{"compound": "cubic barium tantalum rhenium oxide Ba2TaReO6", "space_group": "Fm-3m, No. 225", "method": "r2SCAN", "total magnetic moment per atom [μB per atom]": 0.20}
{"compound": "trigonal chromium diiodide", "space_group": "P-31m, No. 162", "method": "r2SCAN+rVV10", "total magnetic moment per atom [μB per atom]": 1.33}
{"compound": "monoclinic zinc phosphorus trisulfide", "space_group": "C2/m, No. 12", "method": "r2SCAN", "total magnetic moment per atom [μB per atom]": 0.00}
{"compound": "hexagonal Np-Sc-Ir compound Np2ScIr3", "space_group": "P6_3/mmc, No. 194", "method": "r2SCAN", "total magnetic moment per atom [μB per atom]": 0.00}